[a collision-limit estimate on r²SCAN-D4//PBE0-D3(BJ)] gas-phase reaction Ga(C5Me5) → Ga + C5Me5 (remark: not checked against measurements): log10 of an upper bound on the high-pressure rate constant in s⁻¹ (200 °C) = -17.7, log10 of an upper bound on the high-pressure rate constant in s⁻¹ (300 °C) = -11.6, log10 of an upper bound on the high-pressure rate constant in s⁻¹ (400 °C) = -7.4
[a collision-limit estimate on CCSD(T)//PBE0-D3(BJ)] the gas-phase reaction CuF → Cu + F (remark: not checked against measurements; a large T1 diagnostic; the program warned about an electronic state): log10 of an upper bound on the high-pressure rate constant in s⁻¹ (200 °C) = -29.9, log10 of an upper bound on the high-pressure rate constant in s⁻¹ (300 °C) = -22.1, log10 of an upper bound on the high-pressure rate constant in s⁻¹ (400 °C) = -16.5
[a collision-limit estimate on CCSD(T)//PBE0-D3(BJ)] gas-phase reaction AlMeCl2(OMe2) → AlMeCl2 + Me2O (remark: not checked against measurements): log10 of an upper bound on the high-pressure rate constant in s⁻¹ (200 °C) = 5.5, log10 of an upper bound on the high-pressure rate constant in s⁻¹ (300 °C) = 7.7, log10 of an upper bound on the high-pressure rate constant in s⁻¹ (400 °C) = 9.2
[a collision-limit estimate on PBE0-D3(BJ)] gas-phase reaction [Sc(OMe)3]2 → 2 Sc(OMe)3 (remark: not checked against measurements): log10 of an upper bound on the high-pressure rate constant in s⁻¹ (200 °C) = -7.7, log10 of an upper bound on the high-pressure rate constant in s⁻¹ (300 °C) = -2.9, log10 of an upper bound on the high-pressure rate constant in s⁻¹ (400 °C) = 0.5